| Compound | Symmetry | Theory | Remark | Average DOS within approximately ±0.2 eV of the Fermi level [states/eV per atom] |
|---|---|---|---|---|
| W2MoSi6 | Fmmm | DFT-PBE | doubtful | 0.087 |
| MoCoIr | Imma | vdW-DF-cx | - | 1.410 |